First-principles data

Crystal; Symmetry; System; Functional; Remark; Result
non-crystalline In–Ga–Zn oxide with [In]:[Ga]:[Zn] = 1:3:2; -; "O atom (bonded to 2 Ga and 1 Zn; 3.62 Å from the defect) at an O vacancy holding two H (charge +2; as one H on metal and a hydroxyl; the missing O was bonded to 2 Ga and 1 Zn; nearest metals Ga at 1.9 Å, Ga at 2.0 Å, Zn at 2.9 Å, Ga at 3.3 Å and Ga at 3.3 Å)"; r²SCAN; "not checked against measurements; a learned potential made the glass; without the cell's charged background, about 0.2 eV higher per unit of positive charge; with the core hole its sign may differ"; "initial-state O 1s core-level binding energy shift relative to the O average in the defect-free film 0.01 eV; initial-state O 1s core-level binding energy shift relative to the same atom in the defect-free structure 0.31 eV"
amorphous In-Ga-Zn oxide (In:Ga:Zn = 1:2:1); -; "O atom (bonded to 1 In, 1 Ga and 1 Zn; 2.91 Å from the defect) at an O vacancy holding two H (charge +2; as one H on metal and a hydroxyl; the missing O was bonded to 1 Ga and 3 Zn; nearest metals Zn at 1.8 Å, Zn at 1.9 Å, Zn at 2.1 Å, Ga at 2.4 Å and In at 3.4 Å)"; r²SCAN; "not checked against measurements; a learned potential made the glass; without the cell's charged background, about 0.2 eV higher per unit of positive charge; with the core hole its sign may differ"; "initial-state O 1s core-level binding energy shift relative to the O average in the defect-free film 0.34 eV; initial-state O 1s core-level binding energy shift relative to the same atom in the defect-free structure 0.20 eV"
reaction 5 CoSi(s) + Co(CO)4(g) → 3 Co2Si(s) + 2 SiO2(s) + 4 C(s); -; -; RPBE//rev-vdW-DF2; this method missed its lab check, putting depositions too far uphill; "electronic reaction energy ΔE_r -7.82 eV; ΔG_rxn (200 °C, each gas at 1 bar) -6.01 eV; ΔG_rxn (300 °C, each gas at 1 bar) -5.66 eV; ΔG_rxn (400 °C, each gas at 1 bar) -5.31 eV"
bare Ru(0001); -; "reaction C4H9S* → C4H9* + S* at a full inhibitor layer of butanethiol (bound by BuSH → C4H9S* + ½ H2; 5.7 per nm²), 1.57 nm² cell"; transition-state theory on r²SCAN+rVV10; "this method missed its lab check on layers' densities and losses; the products may lie far above their lowest places"; log10(k_rev/s⁻¹) at 250 °C 9.2
non-crystalline In–Ga–Zn oxide with [In]:[Ga]:[Zn] = 10:1:1; -; "Zn atom (bonded to 4 O; 2.74 Å from the defect) at an O vacancy (charge +2; the missing O was bonded to 3 In and 1 Zn; nearest metals In at 2.5 Å, In at 2.5 Å, In at 2.6 Å, Zn at 2.7 Å and In at 3.3 Å)"; HSE06 on r²SCAN geometries; "such values missed their lab check; a learned potential made the glass"; ⁶⁷Zn NQCC (C_Q) 30.1 MHz
non-crystalline In–Ga–Zn oxide with [In]:[Ga]:[Zn] = 5:1:3; -; "In atom (bonded to 5 O; 3.36 Å from the defect) at an O vacancy holding two H (charge 0; as two H on metals; the missing O was bonded to 3 In and 1 Zn; nearest metals In at 1.9 Å, In at 2.5 Å, In at 2.5 Å, Zn at 2.6 Å and In at 3.6 Å)"; r²SCAN; "not checked against measurements; a learned potential made the glass; with the core hole its sign may differ"; "initial-state In 1s core-level binding energy shift relative to the In average in the defect-free film -0.09 eV; initial-state In 1s core-level binding energy shift relative to the same atom in the defect-free structure 0.04 eV"
ZrN (zirconium mononitride); Fm3̄m, #225; isolated 0.65 nm thick (110) slab, number of atomic layers N = 4; r²SCAN; "not checked against measurements; magnetic here, unlike the bulk, perhaps spuriously"; "energy ΔE above the bulk crystalline phase (T = 0 K) 0.650 eV atom⁻¹; excess energy per unit nominal surface area at 0 K 2.80 J m⁻²"
the gas-phase protolysis MoCl4 + HCOOH → Mo(HCOO)Cl3 + HCl; -; -; ωB97M-V//ωB97X-D3(BJ); this method missed its lab check on transition metals' reaction enthalpies; "ΔH_r(T = 298 K) 7.7 kJ/mol; Gibbs free energy change for the reaction at 100 °C and 1 bar 13.7 kJ/mol; Gibbs free energy change for the reaction at 200 °C and 1 bar 14.8 kJ/mol; Gibbs free energy change for the reaction at 300 °C and 1 bar 15.6 kJ/mol; Gibbs free energy change for the reaction at 400 °C and 1 bar 16.3 kJ/mol"
[12̄10]-tilt symmetric grain boundary on (101̄1) in hcp-Ti; -; -; PBEsol + Landauer transport; the same calculation in r2SCAN missed its lab check; "RA 1.83 fΩ m²; average electron reflection coefficient 54.2 %; ballistic Landauer conductance per unit area 0.2953 ×10¹⁵ S/m²"
one Ga interstitial in organosilicate glass (SiCOH) with one CH3 per Si; -; charge state 0, averaged over the lowest-energy site in each cell; HSE06 on r²SCAN geometries; "not checked against measurements; the glass is a bond-switching model"; solution energy relative to a free Ga atom -0.05 eV
Zn-Ge co-doped wurtzite AlN with 12.5% Zn and 12.5% Ge on the cation sites; -; fully relaxed, single Al₃₆Zn₆Ge₆N₄₈ SQS; r²SCAN; the same calculation in r2SCAN+rVV10 missed its lab check; thickness-extensional coupling factor squared, k_t² 4.0 %
Ni(CO)4 adsorbed on Ni/Si-terminated NiSi(111) precovered with 2.6 Si per nm²; -; 1.16 nm² cell; RPBE//rev-vdW-DF2; "the same calculation in rev-vdW-DF2 missed its lab check on clean surfaces; an adsorbed state may be short-lived; it binds differently on the clean surface"; shift in adsorption energy vs. the clean surface (positive if weaker) -0.30 eV